DFT results

Q: What does ωB97X-D3(BJ) give for the reactant complex of the gas-phase ligand exchange WH(O)F3 + BH3 → WH2(O)F2 + BH2F (singlet)?
A: The r(B–F) for the bond made in the reaction is 2.93 Å and the Mayer bond order (MBO) of the B–F bond created during the reaction is 0.00.

Task: estimate the ωB97X-D3(BJ) result for an intermediate of the gas-phase ligand exchange NbHF4 + BH3 → NbH2F3 + BH2F (singlet, with both the old and the new bonds).
Answer: r(B–F) for the bond made in the reaction 1.49 Å and Mayer bond order (MBO) of the B–F bond created during the reaction 0.70